Calculated properties

SrS2 (space group I4/mcm) by r²SCAN => ion-clamped dielectric constant (r²SCAN) 5.00
KYTiO4 (space group Pnma) by r²SCAN => ion-clamped dielectric constant (r²SCAN) 3.37
orthorhombic Cs2Al2Si3O10 (space group Fdd2, #43) by r²SCAN => ion-clamped dielectric constant (r²SCAN) 2.40
rhombohedral cesium hexafluoroaurate (space group R-3, #148) by r²SCAN => ion-clamped dielectric constant (r²SCAN) 2.43
As2O3 (space group Cmc21) by r²SCAN => ion-clamped dielectric constant (r²SCAN) 3.42
CaAl2O4 (space group P21/m) by r²SCAN => ion-clamped dielectric constant (r²SCAN) 3.08
monoclinic TlBiO2 (space group P2_1/m, #11) by r²SCAN => ion-clamped dielectric constant (r²SCAN) 5.79
tetragonal Sr3Sc2O5Cl2 (space group I4/mmm, #139) by r²SCAN => ion-clamped dielectric constant (r²SCAN) 3.66